Computed values

At the HSE06 level, an added S atom (bonded to 3 In at 2.47 to 2.58 Å and 1 Zn at 2.56 Å; 1.5 Å into the amorphous InGaZnO4 from the interface) at an O vacancy with added S (charge 0; 1.5 Å into the amorphous InGaZnO4 from the interface) in a stack of all-amorphous SiO2-on-InGaZnO4 stack (remark: one small model of the interface) shows a net charge on S from ground-state IAO population analysis of -0.45 e.